When Be2Zn2SeS3 (space group C2) is calculated with BEEF-vdW, the V/N is 18 Å³ per atom.